{"compound": "Si(110) with adsorbed H covering the rest of the surface", "system": "band of the antisymmetric deformation of SiH3 bonded to Ge (2 modes per cell) at the reacting site after the step SiH4(g) → SiH3* + H* (at two bonded surface atoms (bare Ge and bare Ge)), lateral cell size 1.3 nm²", "method": "rev-vdW-DF2", "remark": "not checked against measurements; the product may have lower forms", "infrared intensity (per cell, field normal to the surface) [km/mol]": 3.1}
{"compound": "amorphous SiO₂ with 4.1 OH/nm²", "system": "band of the bend of CH bonded to two C and Hf (mixed with the C-C stretch of CH bonded to two C and Hf; the 4th highest in wavenumber of 6 such; 2 modes per cell) at the reacting site after the step O-H* + O-Hf(C5H5)(NMe2)2* → (O)2Hf(C5H5)(NMe2)* + HNMe2 (earlier: HfCp(NMe2)3 binds at O-H and loses NMe2 as HNMe2), lateral cell size 1.5 nm²", "method": "DFT (PBEsol)", "remark": "not checked against measurements; one small patch, and a learned potential made the glass; the product may have lower forms; rough, from few k-points", "infrared intensity (per cell, summed over both in-plane directions) [km/mol]": 44}